formula, space group, case, method, remark, result
HfZr3Zn2In2, I4mm, -, LDA, -, density of states within about 0.4 eV of the Fermi level 0.828 states/eV per atom
B4 Ca2 Co4 N1 O1, Cmmm, "uniaxial strain ∥ [100]: +2.4%, transverse dimensions constant", TASK, -, density of states within about 0.4 eV of the Fermi level 0.487 states/eV per atom
Mo2 N4 Ru2 Ti3 V1, C2, -, LDA, -, density of states within about 0.4 eV of the Fermi level 0.658 states/eV per atom
Bi2 Ga7 P3 Sb2, R3m, at the lattice parameters of In7P3Bi2Sb2, r2SCAN+SOC, -, density of states within about 0.4 eV of the Fermi level 0.129 states/eV per atom
Mo1 Se8 Ti1 W2, Pmm2, -, rVV10, -, density of states within about 0.4 eV of the Fermi level 0.375 states/eV per atom
C2 N4 Nb1 V5, Amm2, -, PBEsol, -, density of states within about 0.4 eV of the Fermi level 0.358 states/eV per atom; shear modulus (Hill average) 153.9 GPa; Young's modulus (Hill average) 392.8 GPa; Poisson's ratio (Hill average) 0.276; longitudinal speed of sound in a polycrystal 8.925 km/s; transverse speed of sound in a polycrystal 4.966 km/s
Ag6 Ca3 Ga2 Sr1, R3m, -, optB88-vdW, -, density of states within about 0.4 eV of the Fermi level 0.493 states/eV per atom
Ni2InSn, P4/mmm, -, SCAN, -, density of states within about 0.4 eV of the Fermi level 0.340 states/eV per atom
B3 Ga1 Lu1 Y3, Cm, -, SG4, -, density of states within about 0.4 eV of the Fermi level 0.685 states/eV per atom
Al1 Lu2 O6 Sn3, C2/m, -, r²SCAN, -, density of states within about 0.4 eV of the Fermi level 0.119 states/eV per atom; shear modulus (Hill average) 55.81 GPa; Young's modulus (Hill average) 146.1 GPa; Poisson's ratio (Hill average) 0.309; longitudinal speed of sound in a polycrystal 5.138 km/s; transverse speed of sound in a polycrystal 2.701 km/s
CoNi3Si8, Pm-3m, -1.5% uniaxial strain along [110], HSE06, -, density of states within about 0.4 eV of the Fermi level 0.105 states/eV per atom
Co1 Ge2, Cmce, +3.6% [001]/[100] shear strain, AM05, -, density of states within about 0.4 eV of the Fermi level 0.461 states/eV per atom
Al3 C1 Co8, P422, at the lattice parameters of W8Al3C, LDA, -, density of states within about 0.4 eV of the Fermi level 1.517 states/eV per atom; spin polarisation near the Fermi level -70.29 %; largest spin moment on one atom 1.359 μB
ordered Sr1.75Ca0.25P, R3m, -, PBEsol, -, density of states within about 0.4 eV of the Fermi level 0.534 states/eV per atom
Fe1 Pt2 Sc1, C2/m, -, LDA, -, density of states within about 0.4 eV of the Fermi level 0.912 states/eV per atom; spin polarisation near the Fermi level -77.97 %; largest spin moment on one atom 2.587 μB
Al2 Co1, P4/mmm, -, WC, -, density of states within about 0.4 eV of the Fermi level 0.443 states/eV per atom
Cd1 O1, P3221, at the lattice parameters of HgO, r2SCAN+D4, -, density of states within about 0.4 eV of the Fermi level 0.129 states/eV per atom
ordered Zr2Si0.75Ge0.25, P422, -, r2SCAN+rVV10, -, density of states within about 0.4 eV of the Fermi level 0.493 states/eV per atom
C3 Hf2 Nb1, C2/m, -, HSE06, -, density of states within about 0.4 eV of the Fermi level 0.201 states/eV per atom
Ga1 Si2 Y2, C2/m, -, PBEsol, -, density of states within about 0.4 eV of the Fermi level 0.477 states/eV per atom; highest zone-centre vibration of the computed cell 385.4 cm⁻¹
N1 Ru2, Pnnm, -, OFR2, -, density of states within about 0.4 eV of the Fermi level 0.863 states/eV per atom
Co2 Cu1 Ni1 Pt2, I4/mmm, -, HSE06, -, density of states within about 0.4 eV of the Fermi level 0.335 states/eV per atom; spin polarisation near the Fermi level -41.74 %; largest spin moment on one atom 2.421 μB; energy of mixing from Co2Pt3Cu and Co2Ni3Cu in the P4/mmm structure -50.48 meV/atom
C3 Hf1 N3 Nb5, P3m1, -, HSE03+SOC, -, density of states within about 0.4 eV of the Fermi level 0.267 states/eV per atom
Ta3Mo3Pt2, R32, -, SG4, -, density of states within about 0.4 eV of the Fermi level 1.003 states/eV per atom; highest zone-centre vibration of the computed cell 276.6 cm⁻¹
Nb1 Si4 V3 Y4, I-42m, -, PBEsol+SOC, -, "density of states within about 0.4 eV of the Fermi level 0.906 states/eV per atom; largest spin moment on one atom 0.055 μB; largest orbital moment on one atom, in size 0.001 μB"
Mg1 Pd2 Sb1, Immm, -, GAM, -, density of states within about 0.4 eV of the Fermi level 0.320 states/eV per atom
Al1 Ge1 Pt1, F-43m, -, r²SCAN, doubtful, density of states within about 0.4 eV of the Fermi level 0.307 states/eV per atom
Ag1 Ga1 Pt2, Fmmm, -, LDA, -, density of states within about 0.4 eV of the Fermi level 0.267 states/eV per atom
Al3 Cu1 La1, Fmm2, -, SG4, -, density of states within about 0.4 eV of the Fermi level 0.306 states/eV per atom
La1 Ru1 Si3, Fmm2, -, HISS, -, density of states within about 0.4 eV of the Fermi level 0.289 states/eV per atom
Cd4Cu4As3P, I4mm, -, HISS, -, density of states within about 0.4 eV of the Fermi level 0.174 states/eV per atom
Bi2 S3 Sb1 Sc6, C2/m, [010] axis strained uniaxially by +0.8%, HSE06, -, "density of states within about 0.4 eV of the Fermi level 0.380 states/eV per atom; energy relative to the unstrained cell 0.467 meV/atom; uniaxial stress, positive in tension 0.867 GPa"